DFT results

crystal, system, theory, remark, result
CH₃C(C)C(C)CH₂(ads) → CH₂C(C)C(C)CH₂(ads) + H(ads) on Ru(0001) at an O precoverage of 3.9 nm⁻², surface cell area 1.02 nm², r²SCAN+rVV10//rev-vdW-DF2, "the same calculation in rev-vdW-DF2 missed its lab check on clean surfaces' barriers; the layer rearranges into a higher form than its reference, and a lower one may exist", "forward activation barrier from the adsorbed reactant 0.94 eV; activation barrier for the back reaction starting from separately adsorbed products 0.78 eV; change in apparent activation energy relative to the clean surface, both measured from the gas phase 1.13 eV"
Zn(C₂H₅)F* → ZnF* + C₂H₅* on Mo(110), -, r²SCAN+rVV10//rev-vdW-DF2, the same calculation in rev-vdW-DF2 missed its lab check, forward activation barrier from the adsorbed reactant 0.10 eV; TS energy vs. gas-phase reactant -2.10 eV